Simulation summary

AgCuBi₂O₂S₂ (P-4m2, tetragonal) was studied in LDA, where its effective mass of electrons equals 0.22 mₑ. Within PET-MAD-S 1.6 (machine-learned potential), ZrNbCAs (P-3m1, trigonal) (P-3m1 site ordering, fraction of unlike pairs = 15%) is found to have a G_VRH of 112.0 GPa, a Hill-averaged Young's modulus of 275.1 GPa, an elastic stiffness coefficient c11 of 283.0 GPa, an elastic stiffness coefficient c12 of 89.86 GPa, an elastic stiffness coefficient c13 of 116.1 GPa and an elastic stiffness coefficient c33 of 312.7 GPa.